Calculated properties

crystal, space group, experiment, functional, rigidity modulus [GPa], Young's modulus E [GPa]
rhombohedral lutetium indium sulfide (LuInS2), R-3m, -, r²SCAN+rVV10, 29, 74
rhombohedral HgSbAs, R3m, -, r²SCAN+rVV10, 10, 26
monoclinic Ba6Ga10Al2O23(O2), C2, -, r2SCAN, 34, 89
trigonal barium zincate, P3121, -, r²SCAN+U, 36, 97
orthorhombic zirconium tantalum carbide (ZrTa2C3), Immm, -, r2SCAN, 215, 522
BiAu3O6, R3m, -, r2SCAN, 13, 35
orthorhombic LiBa2HgPSF2, P2221, -, r2SCAN, 25, 65
monoclinic Rb4Sr2ZrNbO7N, Pc, -, r²SCAN+rVV10, 44, 110
tetragonal potassium lanthanum aluminum selenide (KLa2AlSe5), I4/mcm, -, r2SCAN, 27, 67
tetragonal Sr2Sc7Hf2In3C3O2, P4mm, -, PBEsol, 52, 128
orthorhombic Ce7Y2Pt2Pa2O24, Immm, -, r2SCAN, 73, 194
tetragonal silver magnesium aluminum telluride (Ag3Mg7Al2Te12), I-42m, -, r2SCAN, 9, 26
hexagonal titanium tantalum tin carbide (Ti4Ta2Sn3C4), P-6m2, -, r2SCAN, 102, 252
rhombohedral Al8C3N4, R3m, -, r2SCAN, 125, 307
tetragonal Zr2Si2SbTe, P4mm, -, r2SCAN, 70, 171
triclinic Ca2PbTiSi2O10, P-1, -, r2SCAN, 66, 169
tetragonal ordered BaSc2OsSn0.5Ge0.5, P4/nmm, -, r2SCAN, 28, 72
triclinic (COS)(CO2)7, P1, -, r²SCAN+rVV10, 4, 10
NaPtIn2, Fm-3m, -, r²SCAN+rVV10, 30.1, 81
K3NiO2, P41212, -, r2SCAN, 13, 34
TmCo2Si2, I4/mmm, -, r2SCAN, 111, 272
tetragonal K-Pt-Ga compound KPtGa6, P4/mmm, -, PBEsol, 26, 69
tetragonal SnClF3, I41/a, -, r2SCAN, 4, 9
orthorhombic Sr-Y-Ga compound SrY4Ga5, Cmcm, -, r²SCAN+rVV10, 41, 99
orthorhombic copper germanium selenide, -, -, r2SCAN, 29, 76
cubic Ni-Ru-Al compound NiRuAl2, Fm-3m, -, r2SCAN, 101, 259
Ta3Re, Immm, -, r2SCAN, 97, 257
cubic lutetium scandium nitride (Lu2Sc6N7), Fm-3m, -, r2SCAN, 144, 341
orthorhombic magnesium aluminum tin nitride (MgAl3SnN5), C2221, -, r2SCAN, 99, 251
ZnBeS2, Pmc21, -, r2SCAN, 46, 117
spinel tin nitride, Fd-3m, "shear modulus = 64 GPa (γ, spinel, nanoindentation)", r2SCAN, 107, 270
Bi2MoO5Cl2, C2/m, -, r²SCAN+rVV10, 27, 68